First-principles data

Compound & Symmetry & Theory & Remark & Energy of mixing from RuGe and RuAl in the Pm-3m structure [meV/atom] \\
\hline
tetragonal Ru$_2$AlGe & P4/mmm & DFT (PBEsol) & doubtful: it includes the strain energy of another functional's geometry & -38.85 \\